Task: estimate the DFT (r2SCAN) result for SrMg₂Ir (Cmcm).
Answer: perceptual lightness L* 78, color coordinate a* 2, colour coordinate b* 1 and CIE 1976 a,b chroma 2

Task: estimate the r2SCAN+rVV10 result for the 121Sb Mössbauer spectrum of In2AlSbSe6 (C2/c).
Answer: chemical isomer shift of antimony with respect to InSb -6.94 mm/s, Mössbauer quadrupole coupling of antimony 3.32 mm/s, electric field gradient (EFG) V_zz at antimony nuclei -7.57 ×10²¹ V/m² and asymmetry parameter of the electric field gradient at Sb 0.47